DFT results

| Compound | Case | Method | Remark | Length of the new Si-O bond in the product [Å] |
|---|---|---|---|---|
| methylated amorphous SiO2 (a model of SiOCH), with 2.8 Si-CH3 and 1.4 OH per nm² | reaction O-H* + SiMe2(C2H4CF3)(NMe2) → O-SiMe2(C2H4CF3)* + HNMe2 (SiMe2(C2H4CF3)(NMe2) = (dimethylamino)dimethyl(3,3,3-trifluoropropyl)silane), 1.45 nm² cell | r2SCAN+rVV10 | one patch of a glass that a learned potential made; the slab may have a lower form | 1.64 |